Calculated properties

GaAl5 (P-3m1)
functional: DFT (r2SCAN)
ratio of absorption cross-section to particle volume for a small sphere suspended in water at wavelengths of 400 to 700 nm: 2.5 μm²/μm³
ratio of absorption cross-section to particle volume for a small sphere suspended in water at wavelengths of 700 to 1350 nm: 0.87 μm²/μm³

GaAuSe2 (C2, No. 5)
functional: r2SCAN+rVV10
Au 5d orbital occupancy per atom: 9.6
centroid of the occupied Au 5d PDOS (E_VBM = 0): -3.42 eV
Ga 4s orbital occupancy per atom: 1.1
centroid of the occupied Ga 4s PDOS (E_VBM = 0): -7.20 eV
Ga 4p orbital occupancy per atom: 1.7
Se 4p orbital occupancy per atom: 4.4

AuPd2La3 (R-3c, No. 167)
functional: DFT (r2SCAN)
real part of the dielectric function at 633 nm: -9.4
imaginary dielectric function ε2(633 nm): 16

AlZn3Au4Ca2 (P-4m2, No. 115)
functional: DFT (r2SCAN)
unscreened Drude ħω_p: 5.11 eV
minimum unscreened ħω_p over polarizations: 3.98 eV
lowest plasmon energy ħω_pl: 8.23 eV
plasmonic figure of merit −ε′/ε″ at 633 nm: 1.3
solar absorptance of an opaque sample: 23 %
VLT (10 nm film): 33 %

Ga3Ho (R-3m, No. 166)
functional: DFT (r2SCAN)
L* value: 87
CIE a*: 1
b* value: 1
colour coordinate C* (CIELAB): 1

NbIn2Br4Cl2 (C2/m, No. 12)
functional: r2SCAN+rVV10
magnetization M: 0.00 μ_B/atom

Sr3Ca (C2/m)
functional: DFT (r2SCAN)
cell volume per atom: 53.2 Å3/atom

In3S4 (Fd-3m, No. 227)
functional: DFT (r2SCAN)
computed band gap: 0.00 eV

BaCa3Pt (I4mm)
functional: r2SCAN+rVV10
optical reflectivity R at 450 nm: 49 %
optical reflectivity R at 550 nm: 56 %
optical reflectivity R at 633 nm: 63 %
optical reflectivity R at 650 nm: 64 %

Cu2YBaO5 (P4/mmm, No. 123)
functional: DFT (r2SCAN)
⟨q_Bader⟩(Ba): 1.58 e
⟨q_Bader⟩(Y): 2.25 e
⟨q_Bader⟩(Cu): 1.22 e
⟨q_Bader⟩(O): -1.25 e

PtAgSbO6 (P-31c, No. 163)
functional: DFT (r2SCAN)
plasma energy: 0.85 eV
rms Fermi velocity ⟨v_F²⟩^(1/2): 1.22 ×10⁵ m/s
interconnect figure of merit ρλ: 88.3 ×10⁻¹⁶ Ω m²
ħω_p,min: 0.65 eV
largest principal plasma frequency: 0.94 eV
figure of merit ρλ along the optimal transport axis: 74.4 ×10⁻¹⁶ Ω m²

Sn2Sr6NF (Fm-3m, No. 225)
functional: r2SCAN+rVV10
F 2p orbital occupancy per atom: 5.8
centroid of the occupied F 2p PDOS (E_VBM = 0): -8.14 eV

GaZnLi3 (P21/m, No. 11)
functional: DFT (r2SCAN)
unscreened Drude ħω_p: 5.44 eV
minimum unscreened ħω_p over polarizations: 3.92 eV
lowest plasmon energy ħω_pl: 12.06 eV
plasmonic figure of merit −ε′/ε″ at 633 nm: 0.18
solar absorptance of an opaque sample: 40 %
VLT (10 nm film): 37 %

VMnF5 (C2/c, No. 15)
functional: r2SCAN+U
local magnetic moment on Mn: 4.20 μB
local magnetic moment on V: 1.55 μB

CoCuYBaO5 (P4mm, No. 99)
functional: r2SCAN+U
shear modulus: 63.7 GPa
elastic modulus (E): 163 GPa
Poisson's ratio ν: 0.28
mass density: 6.25 g/cc
bulk modulus −V(∂P/∂V): 111 GPa
Ranganathan–Ostoja-Starzewski anisotropy index: 1.2

Rh3CaP2 (C2/m, No. 12)
functional: DFT (r2SCAN)
average interband dielectric loss factor ε″ over the 800–2500 nm band: 33

La6Au3N2 (I4/mmm)
functional: DFT (r2SCAN)
dNN(La–N): 2.28 Å
dNN(La–Au): 3.08 Å

Sn3Y2 (P4/m, No. 83)
functional: DFT (r2SCAN)
ratio of absorption cross-section to particle volume for a small sphere suspended in water at wavelengths of 400 to 700 nm: 14 μm²/μm³
ratio of absorption cross-section to particle volume for a small sphere suspended in water at wavelengths of 700 to 1350 nm: 4.1 μm²/μm³

MnCO3 (P2/c, No. 13)
functional: r2SCAN+U
electron band mass: 1.50 m0

Y8Sb4AsSe3 (R-3m, No. 166)
functional: r2SCAN+rVV10
interband imaginary permittivity ε″ at 0.5 eV: 2.9
interband imaginary permittivity ε″ at 0.75 eV: 1.6
interband imaginary permittivity ε″ at 1 eV: 1.2
interband imaginary permittivity ε″ at 1.25 eV: 2.7
interband imaginary permittivity ε″ at 1.5 eV: 3.9
interband imaginary permittivity ε″ at 2 eV: 6.2

ScNi2AsO6 (R3, No. 146)
functional: r2SCAN+U shifted to the HSE06 gap
photon energy at which the direct absorption coefficient reaches 1 μm⁻¹: 4.91 eV
computed absorption onset relative to the band gap: 0.27 eV
photon energy at which the direct absorption coefficient reaches 10 μm⁻¹: 5.18 eV
optical absorption coefficient for vertical transitions at a wavelength of 589 nm: 0.00 per μm
η_max of an ideal 0.5 μm thick solar cell (direct transitions only): 0.0 %

LaMn6As4 (P-6m2)
functional: DFT (r2SCAN)
dNN(Mn–As): 2.55 Å
dNN(La–As): 3.07 Å

SrCa2BiN (P4/mmm)
functional: r2SCAN+SOC
valence-band spin splitting Δv: 0.00 meV
valence-band spin-splitting constant: 0.00 eV Å
CB spin splitting: 0.00 meV
spin-splitting coefficient α for conduction electrons: 0.00 eV Å

Pd2Y3 (P4/mbm, No. 127)
functional: DFT (r2SCAN)
mean Y Bader volume: 19.3 Å³
mean Pd Bader volume: 31.3 Å³